ScCu₂Al₃ (space group P6/mmm) | r2SCAN | lattice constant a: 5.203 Å | lattice constant c: 3.988 Å | density: 4.493 g/cm³ | mean distance to the nearest neighbour: 2.581 Å | mean distance from Al to its 8 nearest neighbours: 2.549 Å
Au6Ag (space group P4/mmm) | r2SCAN | lattice constant a: 4.022 Å | lattice constant c: 8.138 Å
ordered Mg₀.₁₂₅Zn₀.₈₇₅Se₀.₁₂₅Te₀.₈₇₅ (space group Cm) | r2SCAN | lattice constant a: 29.24 Å | lattice constant b: 4.309 Å | lattice constant c: 7.454 Å
V3Zn2N (space group P4132) | r2SCAN | lattice constant a: 6.521 Å | density: 7.129 g/cm³ | mean distance to the nearest neighbour: 2.152 Å | shortest distance between two atoms: 2.027 Å